DFT results

Compound, Space group, Method, Remark, Magnetization M [Bohr magnetons per atom]
Be₃AlTi₄N₇, "P3m1, trigonal", DFT (r2SCAN), -, 0.00
Sc₂Mg₅N, "R-3m, rhombohedral", DFT (r2SCAN), -, 0.00
Mo(SO4)S, P4/nmm, r2SCAN+U, -, 0.00
MgBe₃O₄, "P6₃mc, hexagonal", DFT (r2SCAN), -, 0.00
LuHfPO₂, "P3m1, trigonal", r2SCAN+rVV10, -, 0.00
Ni2Te, Pnma, DFT (r2SCAN), -, 0.00
CrIr₂V₃O₁₂, "Imma, orthorhombic", r2SCAN+U, the magnetic order is undecided, 0.17
MgCd2ZnO4, Imma, DFT (r2SCAN), -, 0.00
MgS, F-43m, r2SCAN+rVV10, -, 0.00
ScOF, "P2₁/m, monoclinic", DFT (r2SCAN), -, 0.00
Rb4RuF6, R-3c, DFT (r2SCAN), -, 0.00
CaMg3Cu20CdZn15, R3m, DFT (r2SCAN), -, 0.00
YZr₃Pt₄Sn₃Sb, "P-43m, cubic", DFT (r2SCAN), -, 0.00
Sr₂LaCu₂Si₂S, "R-3m, rhombohedral", DFT (r2SCAN), -, 0.00
Ti2Ta2O9, C2/m, DFT (r2SCAN), -, 0.00
RhPtSb, Pnma, r2SCAN+rVV10, -, 0.00
YAgO₂, "R-3m, rhombohedral", r2SCANh, -, 0.00
TaAs₄O₈F, "P4mm, tetragonal", hybrid DFT (HSE06), -, 0.00
KTl₃Te₂SeS, "P2₁, monoclinic", r2SCAN+rVV10, -, 0.00
PtBr₂, "Pnnm, orthorhombic", DFT (r2SCAN), -, 0.00
BeP₂, "Pna2₁, orthorhombic", hybrid DFT (HSE06), -, 0.00
KCuAlO₃, "Pmma, orthorhombic", r2SCAN+U, -, 0.00
CaMg₈B₁₂O₃, "P3m1, trigonal", DFT (r2SCAN), -, 0.00
Sm₂Hg₂W₃O₁₂(SeO₄), "P1, triclinic", r2SCAN+rVV10, 4f moments left out, 0.00
LiBiI₄, "P2/m, monoclinic", r2SCAN+D4, -, 0.00
HfTiSn₂O₆, "R3, rhombohedral", DFT (r2SCAN), -, 0.00
LaOTe, "P4/nmm, tetragonal", DFT-LDA, -, 0.00
CaFe2O4-type SrSc₂O₄, -, SCAN, -, 0.00
La3Sc(BO3)4, P-1, DFT (r2SCAN), -, 0.00
NdAsO₃, "P2₁/m, monoclinic", r2SCAN+rVV10, 4f moments left out, 0.00
Lu2Bi2Ti3O12, P21/c, r2SCAN+U, -, 0.00
La₂B₅, "P2₁/c, monoclinic", DFT (r2SCAN), -, 0.00